Computed values

interstitial C near the interface between nitrided SiO<sub>2</sub> and the polar faces of 4H-SiC (2.2 Å into the amorphous SiO2 from interface 2, the C face, (000-1), of 4H-SiC against nitrided SiO2, bonded to 1 O + 1 Si at charge +2, bonded to 1 O + 2 Si at charge -2) was studied in TASK (remark: one site in one model; includes a wider rearrangement of the stack; its rebonding leaves an atom further out short of a bond; the defect moves or rebonds away from this site; not converged with the cell's size; the same calculation in HSE06 missed its lab check), where its effective correlation energy U (charge 0) equals 2.69 eV and its effective correlation energy U (charge -1) equals -0.11 eV.

Within HISS, the Si-site vacancy in the interface region of Al<sub>2</sub>O<sub>3</sub> on a 4H-SiC(0001) substrate (distance 5.9 Å into the 4H-SiC layer from interface 1, 4H-SiC Si-face (0001) / Al<sub>2</sub>O<sub>3</sub>, site with 4 bonds to C) (remark: one site in one model; the same calculation in HSE06 missed its lab check) is found to have an effective correlation energy U (charge -2) of 0.30 eV and an effective correlation energy U (charge -3) of 0.51 eV.

Within HSE06, V_Ga near the Al<sub>2</sub>O<sub>3</sub>/In<sub>0.5</sub>Ga<sub>0.5</sub>As(001) interface with As termination (8.3 Å into the In<sub>0.5</sub>Ga<sub>0.5</sub>As from interface 1, the upper As-terminated (001) face of In<sub>0.5</sub>Ga<sub>0.5</sub>As against Al<sub>2</sub>O<sub>3</sub>, site bonded to 4 As) (remark: one site in one model; not converged with the cell's size; a broken-symmetry spin state; this method missed its lab check) is found to have an effective correlation energy U (charge -2) of 0.36 eV.

Within r2SCAN, a Ga vacancy near the GaN(1-100)/SiO<sub>2</sub> interface (3.4 Å from the interface 2 plane, in GaN, coordinated to 4 N) (remark: one site in one model; a broken-symmetry spin state; the same calculation in HSE06 missed its lab check) is found to have an effective correlation energy U (charge 0) of 0.98 eV.

Within HSE06, V_Al near the SiO<sub>2</sub>/Al<sub>0.25</sub>Ga<sub>0.75</sub>N interface on the polar faces of Al<sub>0.25</sub>Ga<sub>0.75</sub>N (distance into Al<sub>0.25</sub>Ga<sub>0.75</sub>N from interface 1 of 3.1 Å, interface 1 being the metal-polar (0001) face of Al<sub>0.25</sub>Ga<sub>0.75</sub>N against SiO<sub>2</sub>, neighbours 4 N) (remark: one site in one model; includes a wider rearrangement of the stack; not converged with the cell's size; this method missed its lab check) is found to have an effective correlation energy U (charge -2) of 0.27 eV.

substitutional Ga on an Hf site near the amorphous HfO<sub>2</sub>/amorphous In<sub>3</sub>GaZn<sub>2</sub>O<sub>8</sub> interface (within a-HfO<sub>2</sub>, 1.2 Å beyond interface 2, first shell of 6 O) was studied in HSE06 (remark: one site in one model; involves a charge at which the stack's own anions bond to each other; this method missed its lab check), where its effective correlation energy U (charge 0) equals -0.88 eV.

interstitial hydrogen near the interface between Al<sub>2</sub>O<sub>3</sub> and Si(001) (0.2 Å into the amorphous Al2O3 from interface 1, the upper (001) face of Si against Al2O3, bonded to 1 O at charge +1, bonded to 1 Si at charge -1) was studied in TASK (remark: one site in one model; includes a wider rearrangement of the stack; its rebonding leaves an atom further out short of a bond; not converged with the cell's size; its depth differs with its charge; the same calculation in HSE06 missed its lab check), where its effective correlation energy U (charge 0) equals -0.20 eV.

V_Si near the Si<sub>3</sub>N<sub>4</sub>/Si(111) interface (Si side of interface 1, 1.7 Å in, site bound to 4 Si) was studied in HSE06 (remark: one site in one model; the defect moves or rebonds away from this site; this method missed its lab check), where its effective correlation energy U (charge +1) equals -0.74 eV, its effective correlation energy U (charge 0) equals 2.88 eV and its effective correlation energy U (charge -1) equals -1.10 eV.

Within HISS, O interstitial in amorphous In-Zn-O (In:Zn = 1:1) (at a site where it rests at charge 0 as a peroxide ion, with O bonded to In at 2.19 Å, In at 2.23 Å, In at 2.30 Å, and O bonded to Zn at 1.99 Å, In at 2.27 Å) (remark: a learned potential made the glass; not checked against measurements, and a related check on crystals missed; a single hole may be bound too weakly; one site in one model; includes a lasting rearrangement of the glass) is found to have an effective correlation energy U of -1.27 eV.

Within r2SCAN+rVV10, interstitial oxygen near the interface between amorphous HfO<sub>2</sub> and monolayer WS<sub>2</sub> (0.3 Å into the monolayer WS2 from interface 1, bonded to 3 Hf at charge +1, bonded to 3 Hf at charge -2) (remark: one site in one model; includes a wider rearrangement of the stack; the defect moves or rebonds away from this site; not converged with the cell's size; its depth differs with its charge; the same calculation in HSE06 missed its lab check) is found to have an effective correlation energy U (charge 0) of 3.09 eV and an effective correlation energy U (charge -1) of -1.84 eV.

Within HISS, O_i near the a-ZrO<sub>2</sub>/a-Al<sub>2</sub>O<sub>3</sub> interface (charge-dependent bonding (+2: 2 Al + 1 Zr, -2: 3 Al), 0.9 Å within a-Al<sub>2</sub>O<sub>3</sub> from interface 1) (remark: one site in one model; the defect moves or rebonds away from this site; not converged with the cell's size; the same calculation in HSE06 missed its lab check) is found to have an effective correlation energy U (charge +1) of -0.43 eV.

interstitial H near the interface of SiO2 on relaxed Si0.25Ge0.75(001) (amorphous SiO<sub>2</sub> layer, 2.8 Å away from interface 2, bonded to 1 germanium when the charge is +1 and to 1 hydrogen when it is -1) was studied in HISS (remark: one site in one model; the defect moves or rebonds away from this site; its depth differs with its charge; the same calculation in HSE06 missed its lab check), where its effective correlation energy U (charge 0) equals 0.12 eV.